DFT results

1. Ta-doped 2H-MoSe₂ (P63/mmc) with 2% of Mo sites substituted (3.2×10²⁰ cm⁻³), layered bulk crystal, periodic neutral dopants, pristine r2SCAN+rVV10 cell, no SOC: r2SCAN on r2SCAN+rVV10 geometries (remark: not checked against measurements) band velocity relative to the undoped band's (corrected for the array's band folding, at the Fermi surface) 0.96, spectral weight kept by the unfolded band (at the Fermi surface) 82 %, share of the band on Ta (at the Fermi surface) 3.8 %, share of the band on the replaced atom before doping (at the Fermi surface) 1.4 %
2. InGaZnO4 (R3m) with Ge on 25% of the Ga sites (3.1×10²¹ cm⁻³), crystal with Ga and Zn in separate layers, periodic array of neutral dopants, at the undoped r2SCAN lattice, no spin-orbit coupling: LAK on r2SCAN geometries (remark: not checked against measurements) band velocity relative to the undoped band's (corrected for the array's band folding, at the Fermi surface) 1, spectral weight kept by the unfolded band (at the Fermi surface) 93 %, share of the band on Ge (at the Fermi surface) 9.6 %, share of the band on the replaced atom before doping (at the Fermi surface) 4.5 %
3. Si3Ge (P-4m2) with Sn on 0.694% of the Si sites (2.5×10²⁰ cm⁻³), ordered alloy, periodic array of neutral dopants, site beside 2 Si and 2 Ge, at the undoped r2SCAN lattice, site symmetry mm2, no spin-orbit coupling: LAK on r2SCAN geometries (remark: not checked against measurements; another form is close in energy, and other methods may prefer it) band velocity relative to the undoped band's (corrected for the array's band folding, conduction band, at the level that one electron per dopant would reach) 1, spectral weight kept by the unfolded band (conduction band, at the level that one electron per dopant would reach) 100 %, share of the band on Sn (conduction band, at the level that one electron per dopant would reach) 0.6 %, share of the band on the replaced atom before doping (conduction band, at the level that one electron per dopant would reach) 0.5 %
4. InGaZnO₄ (space group R3m) doped with 3.1×10²¹ cm⁻³ Lu on 25% of the In sites, crystal with separate Ga and Zn layers, neutral dopants in a periodic supercell, undoped r2SCAN lattice parameters, without SOC: LAK on r2SCAN geometries (remark: not checked against measurements) band velocity relative to the undoped band's (corrected for the array's band folding, conduction band, at the level that one electron per dopant would reach) 0.99, spectral weight kept by the unfolded band (conduction band, at the level that one electron per dopant would reach) 95 %, share of the band on Lu (conduction band, at the level that one electron per dopant would reach) 1.9 %, share of the band on the replaced atom before doping (conduction band, at the level that one electron per dopant would reach) 5.9 %
5. β-Ga₂O₃ (C2/m) containing W_Ga defects at 9.5×10²⁰ cm⁻³ (2.5% of all Ga sites), ordered array of neutral impurities, 6 nearest-neighbor O, pure host's r2SCAN lattice, spin-orbit coupling neglected: TASK on r2SCAN geometries (remark: not checked against measurements) band velocity relative to the undoped band's (corrected for the array's band folding, conduction band, at the level that one electron per dopant would reach) 0.99, spectral weight kept by the unfolded band (conduction band, at the level that one electron per dopant would reach) 98 %, share of the band on W (conduction band, at the level that one electron per dopant would reach) 0.6 %, share of the band on the replaced atom before doping (conduction band, at the level that one electron per dopant would reach) 1.3 %
6. 4H-SiC:Ge (P63mc, [Ge] = 1.0×10²¹ cm⁻³, 2.08% of Si sites), uncharged dopants in a regular array, each on a hexagonal site next to 4 carbon atoms, r2SCAN lattice as before doping, 3m symmetry at the dopant, SOC ignored: r2SCAN meta-GGA (remark: not checked against measurements; another form is close in energy, and other methods may prefer it) band velocity relative to the undoped band's (corrected for the array's band folding, conduction band, at the level that one electron per dopant would reach) 1, spectral weight kept by the unfolded band (conduction band, at the level that one electron per dopant would reach) 99 %, share of the band on Ge (conduction band, at the level that one electron per dopant would reach) 1.1 %, share of the band on the replaced atom before doping (conduction band, at the level that one electron per dopant would reach) 1.5 %
7. β-Ga₂O₃:Tl (C2/m) with [Tl] = 1.6×10²¹ cm⁻³ (4.17% of the Ga sites), charge-neutral periodic doping, site bonded to 6 oxygen atoms, cell fixed to the undoped r2SCAN lattice, dopant site symmetry m, no spin-orbit interaction: LAK on r2SCAN geometries (remark: not checked against measurements) band velocity relative to the undoped band's (corrected for the array's band folding, conduction band, at the level that one electron per dopant would reach) 0.90, spectral weight kept by the unfolded band (conduction band, at the level that one electron per dopant would reach) 71 %, share of the band on Tl (conduction band, at the level that one electron per dopant would reach) 23 %, share of the band on the replaced atom before doping (conduction band, at the level that one electron per dopant would reach) 2.1 %
8. SiGe (F-43m) at 6.25% Ga occupancy of the Si site (1.5×10²¹ Ga atoms per cm³), non-SOC calculation, ordered alloy host at its undoped r2SCAN lattice constants, periodic neutral impurity array: LAK on r2SCAN geometries (remark: not checked against measurements) band velocity relative to the undoped band's (corrected for the array's band folding, at the Fermi surface) 1.01, spectral weight kept by the unfolded band (at the Fermi surface) 80 %, share of the band on Ga (at the Fermi surface) 8.2 %, share of the band on the replaced atom before doping (at the Fermi surface) 2.6 %